Computed values

- D024 TiPt3, zinc at the platinum position (site 2 of 2), 1 out of 24: DFT-PBEsol DOS within ~0.4 eV of E_F 0.598 states/eV per atom